* atomic O adsorbed on Ru/Si-terminated CsCl-type RuSi(110) precovered with 12.3 Si per nm², cell cross-section 0.97 nm^2: rev-vdW-DF2 net QTAIM charge on the adsorbate -1.63 e, work function change upon adsorption, ΔΦ 0.01 eV, harmonic ν_max of the adsorbate 711 cm⁻¹
* a Si dangling bond (backed by two Ge and one Si) near the interface of HfO2/SiO2 on Si0.75Ge0.25(001) strained to Si, 0.6 Å into the Si0.75Ge0.25 from interface 4, the lower (001) face of Si0.75Ge0.25 against SiO2, total charge +1, reaction: Si-H → H in one of that atom's back bonds: r2SCAN + transition-state theory with a kT/h prefactor (remark: one path at one site in one model; a carrier stays in the bands, so the reacting atoms have another charge; the same calculation in HSE06 missed its lab check) log10 kf (kf in s⁻¹, ZPE-corrected) at 125 °C -5.1, log10 kf (kf in s⁻¹, ZPE-corrected) at 400 °C 2.5, log10(k_reverse [s⁻¹]) at 125 °C, incl. ZPE 10.3, log10(k_reverse [s⁻¹]) at 400 °C, incl. ZPE 11.6
* HfO₂/SiO₂ on a (001)-oriented silicon substrate, O atom (bonded to 2 Si at 1.64 to 1.65 Å with an angle of 144°; 3.6 Å from the defect's centre; 2.4 Å into the amorphous SiO2 from the Si/SiO2 interface at the channel's lower face) at an O vacancy (charge 0; 0.2 Å into the Si from the Si/SiO2 interface at the channel's lower face) in a stack: PBEsol ΔSCF on HSE06 geometries (remark: atoms' shifts narrowly missed their lab check; one small model of the interface) EB(O 1s) − mean EB(O 1s, interior of defect-free a-SiO₂ on the upper channel face) 0.07 eV, initial-state (ground-state) contribution to the O 1s CLS vs. the mean line in defect-free amorphous SiO₂ on the upper face of the channel 0.21 eV, screening contribution to the O 1s CLS vs. the mean line in defect-free amorphous SiO₂ on the upper face of the channel -0.14 eV
* α-Al₂O₃(0001) hydroxylated to 15.3 bridge-bonded OH per nm², ordered monolayer of the aminosilane C15H33NSi (O-H* + R-SiMe2(NMe2) → O-SiMe2R* + HNMe2, R = undec-10-enyl): optB88-vdW on rev-vdW-DF2 geometries (remark: this kind of calculation missed its lab check) packing density with the lowest energy per molecule among 2.04, 2.56 and 3.41 2.04 molecules/nm²
* second transition state in the aqueous cleavage of the Zn-O bond of Zn(OH)(H2O)2-OGa(OH)2(H2O) (a cluster model of an oxide of In, Ga, Zn or Sn, such as IGZO or ITO) by oxalic acid, 3 further explicit waters, etchant at 1 mol/L, a path on which the metal first binds the new group; at this point: Zn-O forms: B3LYP-D4/C-PCM magnitude of the imaginary frequency ν‡ 39 cm⁻¹
* second intermediate in the aqueous cleavage of the Si-O bond of Si(OH)F2-OH by HF2⁻, 3 further explicit waters, etchant at 1 mol/L, associative path; at this point: adduct: ωB97M-V/SMD//B3LYP-D4 Wiberg index of the scissile Si–O bond to the leaving group 0.79, charge of the departing O atom in the intrinsic atomic orbital basis -0.95 e
* Ni(iPr-amd)2 adsorbed on Al/Ni-terminated NiAl(110) precovered with 3.0 C2H5 per nm², 1.64 nm² cell, iPr-amd: N,N'-diisopropylacetamidinate: rev-vdW-DF2 net QTAIM charge on the adsorbate -0.86 e, work function change upon adsorption, ΔΦ -0.82 eV, harmonic ν_max of the adsorbate 3069 cm⁻¹
* InGaZnO4 (P2/m), Li on Zn's site next to interstitial F, with its cations ordered, net spin 2 μB at charge 0 and 1 μB at charge -1: DFT-r2SCAN (remark: the same atoms are lower as another defect; such values missed their lab check) effective phonon energy ħΩ in charge state 0, along the 0/-1 configuration coordinate 21 meV, structural relaxation energy of the q = -1 state from the atomic positions of the q = 0 state 0.69 eV, Huang–Rhys factor S for relaxation in charge state -1 from the geometry of charge state 0 20, effective phonon energy ħΩ in charge state -1, along the 0/-1 configuration coordinate 26 meV, luminescence band width at 0 K for capture of an electron by the defect with charge 0 0.33 eV
* m-ZrO₂, strontium–fluorine defect pair (SrZr–FO), charge 0, spin 1/2, on the O site with 3 Zr at a mean 2.09 Å, about C1 symmetry, nucleus: O with 2 Zr at 2.05 to 2.12 Å, 1 O at 2.09 Å and 1 Sr at 2.38 Å, with the most spin: DFT-HSE06 (remark: this charge is never the stable one) isotropic hyperfine interaction with the oxygen-17 nucleus -55.3 MHz, anisotropic ¹⁷O hyperfine coupling constant b (A∥ = a + 2b) -90.2 MHz, ¹⁷O quadrupole coupling constant -9.14 MHz, EFG asymmetry parameter η 0.26, Voronoi atomic spin population ρ 0.558 electrons, s-projected spin magnetization within the atom's PAW sphere 0.011 electrons
* rhombohedral TiBaO₃ (#160), barium-site potassium (KBa): r2SCAN with HSE06 band edges (remark: the host's gap is unsure; the carriers probably lie mostly on the host's atoms; this method missed its lab check) (−1/+1) charge transition level above the VBM 0.51 eV, (−1/+1) charge transition level below the CBM 3.45 eV
* acid hydrolysis of the Ge–O bond in Ge(OH)₃-OSiH₃ (a cluster model of SiGe oxide) with aqueous H₃O⁺, 4 additional explicit water molecules, 1 M etchant, associative mechanism: ωB97M-V/SMD//B3LYP-D4 (remark: this method missed its lab check; probably too high, as the hydronium must stay beside the bond) electronic complexation energy (reactant complex minus separated reactants) -45.2 kJ/mol, relative electronic energy of TS1 (Ge–O bond forming, separated reactants = 0) -26.9 kJ/mol, electronic energy of INT1 (adduct) relative to the isolated reactants -40.9 kJ/mol, electronic energy ΔE of the second TS (transfer of H) measured from the separated reactants -20.8 kJ/mol, INT2 (adduct) electronic energy relative to infinitely separated reactants -26.7 kJ/mol, ΔEel of the H-transfer transition state TS3 vs. separated reactants -19.5 kJ/mol
* Si(110):F with one F per top Si, etch step (*Si)(*SiF)SiF2 + Br(g) → (*Si)SiBrF2 + *SiF• (Br• breaking the Si-Si chain bond; once the site has reacted with 1 F2), 1.25 nm^2 surface supercell: r2SCAN+rVV10 bond distance of the new Si–Br bond in the final state 2.20 Å